First-principles data

Within r2SCAN ΔSCF on r2SCAN+rVV10 geometries, a C atom (in C6H19AlN3; bonded to 3 H and N; C-N 1.48 Å; one of 2 alike) of reacted Al(NMe2)3 (turned into C6H19AlN3 (with H from the slab, on O)) on (101) face of alpha-cristobalite SiO2 carrying 4.9 hydroxyls per square nanometre as single silanols (0.61 nm⁻² coverage) (remark: not checked against measurements; other products may be lower) is found to have a C 1s ΔBE vs. C bonded to 3 H and N in the gas-phase TDMAA monomer of 0.80 eV, an initial-state part of the C 1s shift (relative to C bonded to 3 H and N in gaseous Al(NMe2)3) of 1.36 eV and a final-state (screening) part of the C 1s shift (relative to C bonded to 3 H and N in gaseous Al(NMe2)3) of -0.56 eV. one Ga atom on defect-free freestanding single-layer 1T-HfSe2 (at the relaxed adatom position) was studied in r2SCAN+rVV10, where its QB(Ga) equals 0.64 e and its minimum Ga–Se distance equals 2.76 Å. the reaction Ni(PF3)3* → Ni(PF3)2* + PF3* on Ni/Si-terminated NiSi(111) was studied in harmonic transition-state theory on rev-vdW-DF2 (remark: this method missed its lab check on barriers; an earlier saddle may be higher), where its log10 k_fwd (s⁻¹) at 200 °C equals 7.2, its log10 k_fwd (s⁻¹) at 300 °C equals 8.1, its log10 k_fwd (s⁻¹) at 400 °C equals 8.7 and its log10 of the reverse reaction rate per site in s⁻¹ at unit coverages and 300 °C equals 3.2. A freestanding 1.76-nm-thick (111)-oriented thin film of Rh [Fm-3m] (8 atomic planes, ordered array of 8 N adatoms per nm² on the upper surface, at 300 K, current flow in the [10-1] direction) was studied in RPBE on rescaled r2SCAN geometries (remark: not checked against measurements; functionals differ widely on its moments), where its width-normalized ballistic conductance at ΔEF = -0.2 eV equals 35.5 G₀/nm, its width-normalized ballistic conductance at ΔEF = -0.1 eV equals 36.4 G₀/nm, its width-normalized ballistic conductance at ΔEF = +0.1 eV equals 33.5 G₀/nm and its width-normalized ballistic conductance at ΔEF = +0.2 eV equals 32.5 G₀/nm. Within r2SCAN+rVV10, one HF molecule on freestanding O-doped porous graphene (pore of one missing six-atom ring, 6 substitutional O atoms at the rim) (in the physisorbed state) is found to have a distance dCM along the surface normal from the sheet's mid-plane to the centre of mass of 1.94 Å, a COM-to-defect-center distance projected onto the sheet plane of 0.91 Å, an angle between the line from the molecule's F to its H and the normal that points away from the sheet of 153 degrees, an atoms-in-molecules (AIM) net charge of the molecule of -0.02 e, a minimum molecule–sheet distance d(H_mol–O_sheet) of 1.88 Å and a F-H bond length in the molecule of 0.939 Å. Within r2SCAN+rVV10, a Cl atom (in Cl2Hf; bonded to Hf; one of 2 alike) of the adsorbed product of the step N-H* + N-HfCl3* → (N)2HfCl2* + HCl (earlier: HfCl4 binds at N-H and loses Cl as HCl) on β-Si3N4(0001) slab terminated by 6.0 NH2 and 6.0 NH per square nanometer of surface (0.67 nm⁻² coverage) (remark: the product may have lower forms) is found to have an internuclear distance of the chlorine-hafnium bond of 2.43 Å and a height h above the top non-H atom of the adsorbate-free slab of 2.7 Å. A regular Si-Si bond (charge 0; 1.4 Å into the Si0.75Ge0.25 from the interface; nearest its centre are Si at 1.1 Å, Si at 1.1 Å and O at 2.2 Å) in a stack of Si0.75Ge0.25(001)/SiO2 heterostructure with the Si0.75Ge0.25 epitaxially strained to Si was studied in PBEsol on HSE06 geometries (remark: atoms' shifts narrowly missed their lab check; one small model of the interface; the alloy is an ordered stand-in; atoms move off their sites), where its initial-state contribution to the defect-induced Si 2p binding-energy shift ΔEB of an individual atom 1.1 Å from the defect center (algebraically lower of 2 distinct shifts at that distance) equals -0.43 eV, its initial-state Si 2p BE shift due to the defect for the atom with the higher of 2 distinct values 1.1 Å from its center equals 0.59 eV, its defect-induced initial-state O 1s CLS of a single atom at 2.2 Å from the centre of the defect equals 0.02 eV, its initial-state contribution to the defect-induced O 1s binding-energy shift ΔEB of an individual atom 2.3 Å from the defect center (algebraically lower of 2 distinct shifts at that distance) equals 0.18 eV, its initial-state O 1s BE shift due to the defect for the atom with the higher of 2 distinct values 2.3 Å from its center equals 0.26 eV and its defect-induced initial-state Ge 2p CLS of a single atom at 2.8 Å from the centre of the defect equals 0.25 eV. Within a collision-limit estimate on r2SCAN-D4//PBE0-D3(BJ), the gas-phase reaction SiMe2(OH)2 → SiMe2(OH) + OH (remark: not checked against measurements) is found to have an upper bound on log10(k∞/s⁻¹) at 200 °C of -40.4, an upper bound on log10(k∞/s⁻¹) at 300 °C of -30.1 and an upper bound on log10(k∞/s⁻¹) at 400 °C of -22.9.